V2Te2O9 [Fdd2, #43] by r2SCAN -> maximum TSM electromechanical coupling k² 4.0 %
C4H2N5O6Rb [Pc, #7] by r2SCAN+rVV10 and r2SCAN -> maximum TSM electromechanical coupling k² 6.6 %, largest effective e_31 of a substrate-clamped film 0.22 C/m2, maximum energy harvesting figure of merit 1.2 GPa
Ga3SiCN3 [Pm] by r2SCAN -> maximum TSM electromechanical coupling k² 1.5 %, largest effective e_31 of a substrate-clamped film 0.48 C/m2, maximum energy harvesting figure of merit 2.6 GPa
NaNbS6 [Cc] by r2SCAN -> maximum TSM electromechanical coupling k² 7.2 %, largest effective e_31 of a substrate-clamped film 0.39 C/m2, maximum energy harvesting figure of merit 1.9 GPa
Y6Al2SiS14 [P3, #143] by r2SCAN -> maximum TSM electromechanical coupling k² 21.9 %, largest effective e_31 of a substrate-clamped film 1.71 C/m2, maximum energy harvesting figure of merit 14.2 GPa
CdBeS2 [Pna21, #33] by r2SCAN -> maximum TSM electromechanical coupling k² 1.4 %, largest effective e_31 of a substrate-clamped film 0.30 C/m2, maximum energy harvesting figure of merit 1.1 GPa
La3Y13O24 [C2, #5] by r2SCAN -> maximum TSM electromechanical coupling k² 0.2 %, largest effective e_31 of a substrate-clamped film 0.10 C/m2, maximum energy harvesting figure of merit 0.08 GPa
BaGaSb [P3m1] by r2SCAN+rVV10 and r2SCAN -> maximum TSM electromechanical coupling k² 3.7 %, largest effective e_31 of a substrate-clamped film 0.76 C/m2, maximum energy harvesting figure of merit 2.1 GPa
Y6FeSi2S14 [P3, #143] by r2SCAN and HSE06 -> maximum TSM electromechanical coupling k² 28.1 %, largest effective e_31 of a substrate-clamped film 2.00 C/m2, maximum energy harvesting figure of merit 17.8 GPa
CuGaCl4 [P-42c, #112] by r2SCAN -> maximum TSM electromechanical coupling k² 1.8 %, largest effective e_31 of a substrate-clamped film 0.09 C/m2, maximum energy harvesting figure of merit 0.17 GPa
Mg3Fe3(PO4)4 [P1] by r2SCAN+U and HSE06 -> maximum TSM electromechanical coupling k² 0.2 %, largest effective e_31 of a substrate-clamped film 0.08 C/m2, maximum energy harvesting figure of merit 0.12 GPa
chalcopyrite MgSiP2 [I-42d, #122] by r2SCAN -> maximum TSM electromechanical coupling k² 1.1 %, largest effective e_31 of a substrate-clamped film 0.31 C/m2, maximum energy harvesting figure of merit 1.1 GPa
Ag3VS4 [Pmn21, #31] by r2SCAN -> maximum TSM electromechanical coupling k² 5.4 %, largest effective e_31 of a substrate-clamped film 0.49 C/m2, maximum energy harvesting figure of merit 1.9 GPa
MgCdGe2As4 [I-4] by r2SCAN+rVV10 and r2SCAN -> maximum TSM electromechanical coupling k² 0.2 %, largest effective e_31 of a substrate-clamped film 0.11 C/m2, maximum energy harvesting figure of merit 0.1 GPa
RbOH [Cmc21, #36] by r2SCAN -> maximum TSM electromechanical coupling k² 1.6 %, largest effective e_31 of a substrate-clamped film 0.26 C/m2, maximum energy harvesting figure of merit 0.87 GPa
YP3O9 [Cc, #9] by r2SCAN -> maximum TSM electromechanical coupling k² 1.2 %, largest effective e_31 of a substrate-clamped film 0.23 C/m2, maximum energy harvesting figure of merit 1.1 GPa